HSE06-D3(BJ)//r²SCAN+rVV10 predicts that the etch step (*O)3SnF + HF(g) → (*O)2SnF2···*OH (HF adding across the Sn-O back bond; Sn in place of the reacting Si atom) on α-cristobalite SiO2(101) with 4.9 single silanols per nm² (1.63 nm² cell) (remark: not checked against measurements; a lower adsorbed state, with the proton already passed, may exist) has an adsorption energy E_ads before reaction (negative = exothermic) of -0.47 eV.
HSE06-D3(BJ)//r²SCAN+rVV10 gives the etch step (*Si)2(*SiCl)CCl + HCl(g) → (*Si)(*SiCl)CHCl + *SiCl (HCl breaking the C-Si back bond; C in place of the reacting Si atom) on Si(100)-(2×1), with one Cl on each dimer atom (1.18 nm² cell) (remark: not checked against measurements) an adsorption energy E_ads before reaction (negative = exothermic) of -0.17 eV and a relative energy of the product (separated reactants = 0) of -0.28 eV.
HSE06-D3(BJ)//r²SCAN+rVV10 predicts that the reaction Si2H6(g) → SiH3* + SiH3* (dissociative adsorption; the two halves go to facing atoms of two dimer rows) at whichever two nearby dimer atoms give the lowest path (bare Ge and bare Ge) on clean Ge(001)-2×1, strained by +1.5% in its plane (2.64 nm² cell) (remark: not checked against measurements) has an E_ads before reaction (negative = bound) of -0.75 eV and a ΔE_rxn from the separated reactants to the product, at the most favourable site found of -2.12 eV.
rev-vdW-DF2//r²SCAN+rVV10 gives the etch step (*Ge)(*Si)GeCl2 + HCl(g) → (*Si)GeCl3 + *GeH (HCl breaking the Ge-Ge back bond; once the site has reacted with 1 HCl) on (100)-oriented Si0.5Ge0.5 with a 2×1 surface whose dimer atoms each carry one Cl (at the Ge that starts bonded to Cl at 2.17, Cl at 2.18, Si at 2.41 and Ge at 2.45 Å, whose 2.45 Å bond breaks, 1.22 nm² cell) (remark: not checked against measurements; includes the strain of a crowded layer; one random arrangement of the alloy) an adsorption energy E_ads before reaction (negative = exothermic) of -0.18 eV and a relative energy of the product (separated reactants = 0) of 0.06 eV.
ωB97M-V//r²SCAN+rVV10 predicts that the reaction Mo(CO)6 → Mo(CO)5* + CO (neutral ligand's displacement) on hydroxylated monoclinic HfO2(-111), with 2.3 terminal OH and 2.3 bridging OH per nm² (1.31 nm² cell) (remark: not checked against measurements; a more strongly bound state lies off this path) has an E_ads before reaction (negative = bound) of -0.95 eV.